First-principles data

[ωB97M-V/SMD//B3LYP-D4 with no outer waters] [In(C2H4NO2)3] in water, distorted octahedral, singlet, ligand bound by 3 amine N and 3 carboxyl O; ligand, in any protonation state: glycinate: partial charge on In from IAO population analysis = 1.51 e, mean intrinsic atomic orbital charge per glycinate ligand = -0.50 e, q_IAO(most positive H) = 0.348 e